Compound & Method & Remark & Result \\
\hline
one He atom on free-standing pristine monolayer 1H-MoS2 & rev-vdW-DF2 on r²SCAN+rVV10 geometries & r2SCAN+rVV10 missed its lab check on the few such cases measured; partly strain, at r2SCAN+rVV10's lattice constant & energy relative to the free gas (at the transition state for passing through) 5.35 eV; barrier to pass through the sheet from its physisorption well 5.37 eV \\
one molecule of CO on a pristine free-standing double layer of hexagonal SiO2 & HSE06-D3(BJ) on r²SCAN+rVV10 geometries & r2SCAN+rVV10 missed its lab check on the few such cases measured; partly strain, at r2SCAN+rVV10's lattice constant & energy relative to the free gas (at the transition state for passing through) 0.80 eV; barrier to pass through the sheet from its physisorption well 0.94 eV; barrier from its well within the opening to the highest point of its way through 0.69 eV \\
one HF molecule on free-standing graphene with a divacancy & HSE06-D3(BJ) on r²SCAN+rVV10 geometries & r2SCAN+rVV10 missed its lab check on the few such cases measured; bonds of the sheet break open; one such state, which may not be the lowest & energy relative to the free gas (dissociated and chemisorbed) -1.26 eV \\
one Ne atom on free-standing pristine monolayer 1T-HfS2 & rev-vdW-DF2 on r²SCAN+rVV10 geometries & r2SCAN+rVV10 missed its lab check on the few such cases measured; bonds of the sheet break open; may not be converged; partly strain, at r2SCAN+rVV10's lattice constant & energy relative to the free gas (at the transition state for passing through) 4.06 eV; barrier to pass through the sheet from its physisorption well 4.10 eV \\
one H2O molecule on free-standing pristine monolayer InSe & rev-vdW-DF2 on r²SCAN+rVV10 geometries & r2SCAN+rVV10 missed its lab check on the few such cases measured; bonds of the sheet break open; partly strain, at r2SCAN+rVV10's lattice constant & energy relative to the free gas (at the transition state for passing through) 1.66 eV; barrier to pass through the sheet from its physisorption well 1.80 eV \\
one He atom on free-standing graphene with a 21.8° tilt boundary of pentagons and heptagons & r²SCAN+rVV10 & r2SCAN+rVV10 missed its lab check on the few such cases measured & energy relative to the free gas (at the transition state for passing through) 5.49 eV; adsorption energy (in its physisorption well, negative if bound) -0.016 eV; barrier to pass through the sheet from its physisorption well 5.51 eV \\
one H2O molecule on free-standing monolayer 1H-MoS2 with two S vacancies, one in each face and as close as they can be & r²SCAN+rVV10 & r2SCAN+rVV10 missed its lab check on the few such cases measured; one such state, which may not be the lowest & energy relative to the free gas (dissociated and chemisorbed) -1.95 eV \\
one Ne atom on free-standing graphene with a ten-atom hole (two fused rings) whose 8 rim atoms each carry one H & RPBE-D3(0) on r²SCAN+rVV10 geometries & r2SCAN+rVV10 missed its lab check on the few such cases measured; partly strain, at r2SCAN+rVV10's lattice constant; only a gas that has settled in a well meets a barrier & energy relative to the free gas (at the transition state for passing through) -0.050 eV \\
one H2O molecule on free-standing monolayer h-BN with a triangular nine-atom hole (six B and three N) whose 9 rim atoms each carry one H & RPBE-D3(0) on r²SCAN+rVV10 geometries & r2SCAN+rVV10 missed its lab check on the few such cases measured; the top lies outside the opening, and another way may avoid it; partly strain, at r2SCAN+rVV10's lattice constant; only a gas that has settled in a well meets a barrier & energy relative to the free gas (at the transition state for passing through) -0.27 eV \\
one He atom on free-standing monolayer h-BN with a single B vacancy & RPBE-D3(0) on r²SCAN+rVV10 geometries & r2SCAN+rVV10 missed its lab check on the few such cases measured; partly strain, at r2SCAN+rVV10's lattice constant & energy relative to the free gas (at the transition state for passing through) 1.87 eV; barrier to pass through the sheet from its physisorption well 1.90 eV \\
one Kr atom on free-standing graphene with a six-atom hole (one ring) & RPBE-D3(0) on r²SCAN+rVV10 geometries & r2SCAN+rVV10 missed its lab check on the few such cases measured; partly strain, at r2SCAN+rVV10's lattice constant & energy relative to the free gas (at the transition state for passing through) 0.68 eV; barrier to pass through the sheet from its physisorption well 0.79 eV \\
one H2 molecule on free-standing monolayer 1H-WSe2 with two Se vacancies, one in each face and as close as they can be & HSE06-D3(BJ) on r²SCAN+rVV10 geometries & r2SCAN+rVV10 missed its lab check on the few such cases measured; the gas bonds to the opening on its way, and may stay there; the molecule splits and forms again on the way; the molecule can also react with the sheet; partly strain, at r2SCAN+rVV10's lattice constant & energy relative to the free gas (at the transition state for passing through) 0.94 eV; barrier to pass through the sheet from its physisorption well 1.06 eV \\